| Formula | Symmetry | Case | Method | Remark | Result |
|---|---|---|---|---|---|
| luzonite Ga3AlAs4 | P-43m | point defect Bi_Ga, an ordered alloy | DFT-r2SCAN | - | number of unpaired electrons in the +2 charge state 0.0; number of unpaired electrons in the +1 charge state 1; number of unpaired electrons in the 0 charge state 0.0; Bi local moment for q = +1 (PAW sphere) -0.01 μ_B |
| YAl3N4 | Cm | Bi on Y's site, an ordered alloy | DFT-r2SCAN | - | number of unpaired electrons in the +2 charge state 0.0; number of unpaired electrons in the +1 charge state 1; number of unpaired electrons in the 0 charge state 0.0; number of unpaired electrons in the -1 charge state 1; Bi local moment for q = +1 (PAW sphere) 0.05 μ_B; Bi local moment for q = -1 (PAW sphere) 0.25 μ_B |
| macedonite (lead titanate) | - | point defect Au_Ti | DFT-r2SCAN | the spin is unsure | number of unpaired electrons in the +1 charge state 0.0; number of unpaired electrons in the 0 charge state 1; number of unpaired electrons in the -1 charge state 0.0; number of unpaired electrons in the -3 charge state 0.0; Au local moment for q = 0 (PAW sphere) 0.29 μ_B |
| hexagonal lanthanum oxide | - | point defect Al_La | DFT-r2SCAN | - | number of unpaired electrons in the +2 charge state 0.0; number of unpaired electrons in the 0 charge state 0.0; number of unpaired electrons in the -1 charge state 1; Al local moment for q = -1 (PAW sphere) 0.00 μ_B |
| Ta3N5 | Cmcm | Pd on Ta's site, on the 4c site with 6 N neighbours at a mean 2.08 Å | DFT-r2SCAN | the spin is unsure | number of unpaired electrons in the +3 charge state 0.0 |
| PZT 50/50 | R3m | point defect Be_Ti | DFT-r2SCAN | - | number of unpaired electrons in the -1 charge state 1; number of unpaired electrons in the -2 charge state 0.0 |
| zeta-niobium pentoxide | - | point defect Ag_i | DFT-r2SCAN | the spin is unsure; a lower state may be missing | number of unpaired electrons in the +5 charge state 0.0; number of unpaired electrons in the +4 charge state 1; number of unpaired electrons in the +2 charge state 1; number of unpaired electrons in the +1 charge state 0.0; Ag local moment for q = +4 (PAW sphere) 0.28 μ_B; Ag local moment for q = +2 (PAW sphere) 0.42 μ_B |
| rhombohedral BaTiO3 | R3m | Ru on Ti's site | DFT-r2SCAN | the spin is unsure | number of unpaired electrons in the +4 charge state 0.0; number of unpaired electrons in the +3 charge state 1; number of unpaired electrons in the +2 charge state 2; number of unpaired electrons in the +1 charge state 3; number of unpaired electrons in the 0 charge state 2; number of unpaired electrons in the -1 charge state 1 |
| rhombohedral bismuth selenide | R-3m | point defect Pd_Bi | r2SCAN+rVV10 | the spin is unsure | number of unpaired electrons in the +1 charge state 0.0; number of unpaired electrons in the 0 charge state 1; Pd local moment for q = 0 (PAW sphere) 0.37 μ_B |
| 1T-hafnium disulfide | - | point defect Pd_Hf | r2SCAN+rVV10 | the spin is unsure | number of unpaired electrons in the 0 charge state 0.0 |
| α-arsenic telluride | - | point defect Nb_As, on the 4i site with 6 Te neighbours at a mean 2.87 Å | r2SCAN+rVV10 | the spin is unsure | number of unpaired electrons in the +2 charge state 0.0; number of unpaired electrons in the +1 charge state 1; number of unpaired electrons in the -2 charge state 0.0; Nb local moment for q = +1 (PAW sphere) 0.74 μ_B |
| zinc-blende gallium phosphide | - | point defect Re_Ga | DFT-r2SCAN | the spin is unsure | number of unpaired electrons in the +1 charge state 1; number of unpaired electrons in the 0 charge state 0.0; number of unpaired electrons in the -1 charge state 1; number of unpaired electrons in the -2 charge state 0.0; Re local moment for q = +1 (PAW sphere) 0.68 μ_B; Re local moment for q = -1 (PAW sphere) 0.42 μ_B |
| stibnite antimony trisulfide | - | point defect N_S, on the 4c site with 3 Sb neighbours at a mean 2.75 Å | r2SCAN+rVV10 | - | number of unpaired electrons in the +4 charge state 1; N local moment for q = +4 (PAW sphere) 0.16 μ_B |
| silicon carbodiimide nitride | Aea2 | point defect Ti_i | DFT-r2SCAN | the spin is unsure; a lower state may be missing | number of unpaired electrons in the +3 charge state 1; number of unpaired electrons in the +2 charge state 2; number of unpaired electrons in the +1 charge state 1; number of unpaired electrons in the 0 charge state 0.0; number of unpaired electrons in the -1 charge state 1; number of unpaired electrons in the -2 charge state 0.0 |
| HZO | Cmmm | point defect Cu_Hf | DFT-r2SCAN | the spin is unsure | number of unpaired electrons in the 0 charge state 1; number of unpaired electrons in the -1 charge state 2; number of unpaired electrons in the -2 charge state 1; number of unpaired electrons in the -3 charge state 0.0; Cu local moment for q = 0 (PAW sphere) 0.72 μ_B; Cu local moment for q = -1 (PAW sphere) 0.95 μ_B |
| Ga3AlP4 | P-43m | point defect Pt_Ga, an ordered alloy | DFT-r2SCAN | the spin is unsure | number of unpaired electrons in the +2 charge state 1; number of unpaired electrons in the -2 charge state 1; number of unpaired electrons in the -3 charge state 0.0; Pt local moment for q = +2 (PAW sphere) 0.24 μ_B; Pt local moment for q = -2 (PAW sphere) 0.33 μ_B |
| zinc-blende boron phosphide | F-43m | point defect Ag_B | DFT-r2SCAN | the spin is unsure | number of unpaired electrons in the +1 charge state 1; number of unpaired electrons in the 0 charge state 0.0; number of unpaired electrons in the -1 charge state 1; Ag local moment for q = +1 (PAW sphere) 0.15 μ_B; Ag local moment for q = -1 (PAW sphere) 0.16 μ_B |
| In4AsP3 | P-43m | point defect Pd_i, an ordered alloy | r2SCAN+rVV10 | the spin is unsure; a lower state may be missing | number of unpaired electrons in the +1 charge state 1; number of unpaired electrons in the 0 charge state 0.0; Pd local moment for q = +1 (PAW sphere) 0.25 μ_B |
| InAl3As4 | P-43m | point defect Pt_i, an ordered alloy | DFT-r2SCAN | the spin is unsure; a lower state may be missing | number of unpaired electrons in the +2 charge state 0.0; number of unpaired electrons in the +1 charge state 1; number of unpaired electrons in the 0 charge state 0.0; number of unpaired electrons in the -1 charge state 1; Pt local moment for q = +1 (PAW sphere) 0.20 μ_B; Pt local moment for q = -1 (PAW sphere) 0.14 μ_B |
| zinc-blende boron arsenide | - | point defect Nb_B | DFT-r2SCAN | the spin is unsure | number of unpaired electrons in the +2 charge state 0.0; number of unpaired electrons in the +1 charge state 1; number of unpaired electrons in the -1 charge state 1; number of unpaired electrons in the -2 charge state 0.0; Nb local moment for q = +1 (PAW sphere) 0.35 μ_B; Nb local moment for q = -1 (PAW sphere) 0.28 μ_B |
| zirconium silicate | I4_1/amd | point defect Cr_Si | DFT-r2SCAN | - | number of unpaired electrons in the +2 charge state 0.0; number of unpaired electrons in the +1 charge state 1; number of unpaired electrons in the 0 charge state 2; number of unpaired electrons in the -1 charge state 3; number of unpaired electrons in the -2 charge state 4; Cr local moment for q = +1 (PAW sphere) 0.93 μ_B |
| cristobalite-like germanium diselenide | I-42d | point defect Mn_i | r2SCAN+rVV10 | a lower state may be missing | number of unpaired electrons in the +2 charge state 5; number of unpaired electrons in the 0 charge state 5; number of unpaired electrons in the -2 charge state 5; number of unpaired electrons in the -3 charge state 4; Mn local moment for q = +2 (PAW sphere) 4.38 μ_B; Mn local moment for q = 0 (PAW sphere) 4.29 μ_B |
| BiSbTe3 | P2/m | interstitial Mo, an ordered alloy | r2SCAN+rVV10 | the spin is unsure; a lower state may be missing | number of unpaired electrons in the +3 charge state 3; number of unpaired electrons in the +1 charge state 1; number of unpaired electrons in the 0 charge state 0.0; Mo local moment for q = +3 (PAW sphere) 2.38 μ_B; Mo local moment for q = +1 (PAW sphere) 0.99 μ_B |
| Mg3CdTe4 | P-43m | point defect Cr_i, an ordered alloy | r2SCAN+rVV10 | a lower state may be missing | number of unpaired electrons in the +2 charge state 4; number of unpaired electrons in the +1 charge state 5; number of unpaired electrons in the 0 charge state 4; Cr local moment for q = +2 (PAW sphere) 3.43 μ_B; Cr local moment for q = +1 (PAW sphere) 3.77 μ_B; Cr local moment for q = 0 (PAW sphere) 3.62 μ_B |
| CuAu-ordered GaAlAs2 | - | point defect K_Ga, an ordered alloy | DFT-r2SCAN | the spin is unsure | number of unpaired electrons in the +1 charge state 1; number of unpaired electrons in the -1 charge state 1; number of unpaired electrons in the -2 charge state 0.0; K local moment for q = +1 (PAW sphere) 0.03 μ_B; K local moment for q = -1 (PAW sphere) 0.02 μ_B |
| zinc-blende ZnS | - | point defect W_Zn | DFT-r2SCAN | the spin is unsure | number of unpaired electrons in the +3 charge state 1; number of unpaired electrons in the +2 charge state 2; number of unpaired electrons in the 0 charge state 0.0; W local moment for q = +3 (PAW sphere) 0.77 μ_B; W local moment for q = +2 (PAW sphere) 1.55 μ_B |
| Al4Sb3As | P-43m | point defect W_Al, an ordered alloy | r2SCAN+rVV10 | the spin is unsure | number of unpaired electrons in the +1 charge state 2; number of unpaired electrons in the 0 charge state 3; W local moment for q = +1 (PAW sphere) 1.72 μ_B; W local moment for q = 0 (PAW sphere) 2.26 μ_B |